First-principles data

Calculations on a TlInS2-III(11-20) slab (9.6-Å-thick slab) with PET-OMAD-S (machine-learned potential) yield a surface energy γ of 0.4 J m-2.

Calculations on an As substitutional on Se (AsSe) in Pb4 S2 Se1 Te1 in R3m, rhombohedral (site fraction 1/4) with PET-OMat-S (machine-learned potential) yield an energy of substitution of 1.4 eV.